First-principles data

1. MgCd2Zn3S6 (P3m1), P3m1 order with 7% unlike pairs: PET-MAD-S 1.6+D3(BJ) (machine-learned potential) total energy with respect to the P3m1 configuration with 14% unlike-atom pairs 0.311 meV per atom